Calculated properties

aqueous SiH3-GeH3 + HF + H3O⁺ reaction (Si–Ge cleavage, SiGe cluster model), extra explicit H2O: 3, etchant: 1 mol/L, preassociated, pathway: direct, no adduct
functional: LC-ωPBE-D3(BJ)/SMD//B3LYP-D4
remark: this method missed its lab check; ωB97M-V's barriers for Ge and SiGe are far above those from measured etch rates
effective activation Gibbs energy at 25 °C (maximum rise above the lowest preceding minimum, reactants included): 133.8 kJ/mol
log10 of the Eyring rate constant per bond (s⁻¹) at 25 °C and 1 M preassociated etchant: -10.6

interstitial H near the interfaces of the HfO2/SiO2 stack on Si(001), 1.3 Å into the amorphous HfO2 from interface 3, the second interface of SiO2 with HfO2, bonded to 1 O at charge +1, bonded to 2 Hf at charge -1, Fermi level at the VBM of Si, against H2 molecules
functional: HISS
remark: one site in one model; not checked against measurements
formation energy of the defect with charge q = +1: -0.48 eV

2H-MoS2 (P63/mmc) with 12.5% of the Mo atoms replaced by Zr (2.3×10²¹ cm⁻³), layered bulk crystal, periodic neutral dopants, pristine r2SCAN+rVV10 cell, no SOC
functional: HSE06 on r²SCAN+rVV10 geometries
remark: not checked against measurements; its carriers are neither clearly free nor bound
energy of the conduction valley at K relative to the band edge in the undoped host: 0.002 eV

clean β-Ga2O3(010) surface, Mo atom (bonded to 2 O and 2 Cl, and to 2 O of the surface) of intact adsorbed MoO2Cl2, 0.73 nm⁻² coverage
functional: r²SCAN on r²SCAN+rVV10 geometries
remark: the surface is metastable, as it has a lower form; at best metastable, as a reacted form is lower
ground-state QTAIM charge of Mo: 2.65 e

zinc-blende ZnTe, Sb at the Zn position, lowest-energy configuration for each charge state
functional: DFT (r2SCAN)
remark: not checked against measurements
one third of the trace of the isotropic elastic dipole tensor, Tr(P)/3, in the +2 charge state with the Fermi energy at the valence-band edge (positive if the defect expands the lattice): 9.9 eV

SiH3 on Si-terminated TaSi2(10-12) with 6.5 I atoms per nm² preadsorbed, in-plane cell area 1.53 nm²
functional: rev-vdW-DF2
remark: the surface itself rearranges; the layer rearranges into a higher form than its reference, and a lower one may exist; an adsorbed state may be short-lived; the search may have missed a lower arrangement of the layer
Bader charge on the adsorbate (net): -0.45 e
change in surface work function after adsorption: -0.03 eV
highest harmonic vibrational frequency of the adsorbate: 2126 cm-1

post-reaction complex for the gas-phase ligand metathesis Ta(CH3O)5 + SiH2Cl2 → Ta(CH3O)4Cl + SiH2ClOCH3, calculated as a singlet
functional: ωB97X-D3(BJ)
Si-O internuclear distance for the bond formed in going from reactants to products: 1.73 Å
silicon-oxygen bond order from Mayer analysis for the bond that the reaction forms: 0.79

(111) face of TiN with NH filling all positions of the missing next nitrogen layer, Br atom (no bond to the surface; accepting 3 H bonds from N) of reacted HBr (split into Br (with no bond to the surface) and H (on N)), 1.08 nm⁻² coverage
functional: r²SCAN ΔSCF on r²SCAN+rVV10 geometries
remark: its lab check passed, but had no case like this; an idealized termination; other products may be lower
Br 3d5/2 core-level binding energy (CLBE, Fermi-level reference, aligned to one measured peak): 67.53 eV

GaAs (F-43m), Fe on Ga's site at the As core of the Lomer edge dislocation, Burgers vector 1/2⟨110⟩, line along ⟨110⟩, glide plane (001), core structure: 5/7 ring, one defect per 16.0 Å of line
functional: dielectric-dependent r²SCAN hybrid on r²SCAN geometries
remark: the same calculation in r2SCAN missed its lab check in Si; may be much too strong, as the cell's other dislocations add to the shear; includes the potential of a charged line, which depends on the cell; the crystal between the cell's cores is strongly sheared
Eb to the dislocation (q = -1, Eb > 0 attractive): 0.87 eV

otherwise H-terminated Ge(001)-(2×1), reaction I* + H* → HI(g) (recombinative desorption) at facing atoms of two dimer rows (Ge-I and Sn-H), A = 2.56 nm² per surface cell
functional: r²SCAN+rVV10
remark: not checked against measurements
surface reaction energy excluding product desorption: 2.05 eV

H2SO5-induced oxidation in water of the Si–Ge linkage in a Si(GeH3)2(OH)–GeH3 cluster representing SiGe, stepwise oxidation mechanism, with 3 additional explicit waters, etchant as a preformed complex at 1 M
functional: PBE0-D3(BJ)/SMD//B3LYP-D4
remark: this method missed its lab check; ωB97M-V's barriers for Ge and SiGe are far above those from measured etch rates
effective activation Gibbs energy at 25 °C (maximum rise above the lowest preceding minimum, reactants included): 81.1 kJ/mol
log10 of the Eyring rate constant per bond (s⁻¹) at 25 °C and 1 M preassociated etchant: -1.4

Si3H8* scission to SiH3SiH2SiH2* + H* on Si-terminated RhSi (011) (MnP structure type, axis convention b < a < c) precovered by 8.8 Cl nm⁻², in-plane cell area 1.58 nm²
functional: r²SCAN+rVV10//rev-vdW-DF2
remark: the same calculation in rev-vdW-DF2 missed its lab check on clean surfaces' barriers; the barrier may be too low, as DFT didn't follow the whole path
ETS − EIS, with the adsorbed reactant as initial state: 0.05 eV
transition-state energy relative to the separately adsorbed products: 1.68 eV
energy of the activated complex relative to the reactant in the gas phase: -0.78 eV

a-InGaZnO4 terminated by OH at an areal density of 6.9 nm⁻², band of the Ga-O stretch of OH bonded to Ga (the lower in wavenumber of 2 such; one mode per cell) at the reacting site before the step O-H* + O-ZnEt* → (O)2Zn* + C2H6 (earlier: ZnEt2 binds at O-H and loses Et as C2H6), in-plane cell area of 1.2 nm²
functional: DFT-PBEsol
remark: not checked against measurements; one small patch, and a learned potential made the glass; rough, from few k-points
IR intensity per cell summed over both in-plane directions: 5.8 km/mol

TaN (P-62m), ε-phase structure, in tension along [2-1-10], other stresses relaxed
functional: DFT (r2SCAN)
bond distance r_Ta–N (bond with the largest elongation, ε_tensile = 20.6%): 2.623 Å
bond distance r_Ta–N (bond with the largest elongation, ε_tensile = 20.9%): 2.702 Å
bond distance r_Ta–N (bond with the largest elongation, ε_tensile = 21.2%): 2.812 Å
bond distance r_Ta–N (bond with the largest elongation, ε_tensile = 22.5%): 4.172 Å

gas-phase reaction Ru(C2H5)Cp(CO)2 + SiF(OH)(OSiH3)2 → Ru(OSiF(OSiH3)2)Cp(CO)2 + C2H6, second reactant: a molecular model of a silanol beside a fluoride; surface modeled: silica
functional: PW6B95-D3(BJ)//ωB97X-D3(BJ)
remark: not checked against measurements
ΔHr(T = 298 K): -36.8 kJ/mol

a-GaZnO (Ga:Zn = 1:5), Ga atom (bonded to 4 O; 3.51 Å from the defect) at an O vacancy holding one H (charge -1; as H on metal; the missing O was bonded to 4 Zn; nearest metals Zn at 1.9 Å, Zn at 2.0 Å, Zn at 2.1 Å, Zn at 2.2 Å and Zn at 3.4 Å)
functional: DFT (r2SCAN)
remark: such values missed their lab check; a learned potential made the glass; it may ionize in a larger cell; metals trap two of the electrons, and in HSE06 such forms are almost never as stable as charge +1; the sign means little, as η is near 1
⁷¹Ga C_Q: -11.6 MHz
EFG tensor asymmetry: 0.96

CoSi2 (Fm-3m), cleavage through a sheet of interstitial H in the (111) plane, fluorite-type structure, 2.05 H per nm² or 1 per 4 primitive cells of the plane, neutral cell, cut between atomic planes 1.53 Å apart, with Si outermost on both sides
functional: RPBE on rescaled r²SCAN geometries
remark: not checked against measurements
change in relaxed work of separation per H atom (bulk-to-surface segregation energy, negative if embrittling): -1.22 eV
change in relaxed work of separation ΔW_sep/W_sep,0 relative to the pure crystal: -14.8 %
relaxed work of separation W_sep (both surfaces combined): 2.24 J/m2

F-terminated bixbyite In2O3(111) (3.4 F nm⁻²), ligand transfer F* + Sn(acac)2 → acac* + SnF(acac), which hands acac to a top In atom (originally bonded to 3 O and 3 F), surface area of 1.78 nm² per cell
functional: RPBE//r²SCAN+rVV10
remark: not checked against measurements; the reagent may bind far more strongly at the surface's O
E_ads before reaction (negative = bound): 0.69 eV

Al3Sc (Pm-3m), free-standing 2.53 nm diameter [100] nanowire, Al90Sc30 per period, 120 atoms in total
functional: DFT (r2SCAN)
g(EF), electronic density of states per atom at the Fermi level: 0.315 states/(eV atom)

α-cristobalite SiO2(101) with 4.9 single silanols per nm², band of the B-O stretch of O bonded to B and Si (one mode per cell) at the reacting site after the step O-SiMe3* + BCl3 → O-BCl2* + SiMe3Cl (earlier: SiMe3(NMe2) binds at O-H and loses NMe2 as HNMe2), 1.6 nm² cell
functional: rev-vdW-DF2
remark: not checked against measurements; the product may have lower forms
absolute IR intensity A per cell (E-field perpendicular to the surface): 380 km/mol

Ge at the Ga site near the Si3N4-on-GaN polar-face interfaces, 3.2 Å into the GaN from its (0001) gallium-face interface with Si3N4 (interface 1)
functional: hybrid DFT (HSE06)
remark: one site in one model; shallow levels aren't counted
charge state with the lowest formation energy at every Fermi level in the GaN gap: 1 e

O interstitial near the amorphous ZrO2/amorphous Al2O3 interface, within amorphous Al2O3, 5.1 Å off interface 2, attached to 2 O in charge state q = +2, to 3 Al in charge state q = -2, electron chemical potential at the VBM of a-ZrO2, O2 molecules as reference
functional: hybrid DFT (HSE06)
remark: one site in one model; the defect moves or rebonds away from this site; not checked against measurements
formation energy of the defect with charge q = 0: 1.09 eV
formation energy of the defect with charge q = -1: 3.34 eV

MgZn7Se8 (F-43m), interstitial Ti, an ordered alloy
functional: G₀W₀@r²SCAN + r²SCAN relaxation energies
remark: a lower state may be missing; less sure for a partly filled d or f shell; a charge may not be stable; an unsure finite-size correction; the host's gap may be too narrow; not converged with the cell's size; not checked against measurements
trap level Et − Ev (4+/3+): 0.49 eV

ruthenium at the (001) twist boundary (Σ5) of fcc rhodium, solute in place of Rh, solute density per area 1.38 nm⁻²
functional: PBEsol + Landauer transport
remark: the same calculation in r2SCAN missed its lab check on pure metals' clean boundaries; may not be converged
solute-induced increase in specific grain boundary resistance: 0.016 fΩ m²
Sharvin-corrected specific resistance: 0.437 fΩ m²
mean electron reflection probability: 50.9 %
specific Landauer conductance (per unit area): 1.163 ×10¹⁵ S/m²